Ti4CN3 (Cmmm, no. 65), F substitutional on N (site 1 of 2), x_F = 8.33% by DFT (PBEsol) -> density of states within about 0.4 eV of the Fermi level 0.377 states/eV per atom
Ba2Pt4Ga3Sn (P-4m2, no. 115), neutral Sn on the Pt site (site 2 of 3), 30-atom supercell by vdW-DF-C09 -> density of states within about 0.4 eV of the Fermi level 0.485 states/eV per atom
ordered SnSi2.5Ge2.5C (P1, no. 1) by DFT-LDA -> density of states within about 0.4 eV of the Fermi level 0.119 states/eV per atom
In4AgAu7Bi2Sb2 (Cm, no. 8) by r2SCAN meta-GGA -> density of states within about 0.4 eV of the Fermi level 0.378 states/eV per atom
D022 NbPd3 (I4/mmm, no. 139), Li substitutional on Pd (site 1 of 2), x_Li = 3.7% by r2SCAN meta-GGA -> density of states within about 0.4 eV of the Fermi level 0.487 states/eV per atom
WPt6Au (P4/mmm) by r²SCAN+SOC -> density of states within about 0.4 eV of the Fermi level 0.687 states/eV per atom
MgAu5Ag2 (C2/m, no. 12), Cd substitutional on Mg, substitution level 1/4 by OFR2 -> density of states within about 0.4 eV of the Fermi level 0.285 states/eV per atom
ZrTiNbN3 (C2/c), neutral Zr-on-Nb antisite, 36-atom cell by DFT (PBEsol) -> density of states within about 0.4 eV of the Fermi level 0.401 states/eV per atom